We ran DFT (r2SCAN) on Ge1 Lu1 Nb1 O8 Si1 (I-4m2) and found that its volume is 11.3 Å³ per atom.
When C1 Ge2 Si2 (R3m) (at 1 GPa) is calculated with MACE-MPA-0 (machine-learned potential), the volume is 16.8 Å³ per atom.
We ran DFT-PBE on Al1 Fe1 La2 O6 (P4/mmm) and found that its volume is 11.1 Å³ per atom.
We ran GFN1-xTB (tight binding) on Cd1 Pb3 Se4 (C2/m) (+3% biaxial strain in the (100) plane) and found that its volume is 26.1 Å³ per atom.